DFT results

KNa$_{2}$Nb$_{2}$O$_{4}$ (#166) / r2SCAN / V/N: 13 Å^3/atom
ZnGa$_{2}$SiAs$_{4}$ (#111) / r2SCAN+rVV10 / ΔE$_{f}$: -0.3 eV/atom
LiBe2F5 (C2) / r2SCAN+rVV10 / V/N: 10 Å^3/atom
K$_{2}$LiGaF$_{6}$ (#225) / r2SCAN / ΔE$_{f}$: -3.1 eV/atom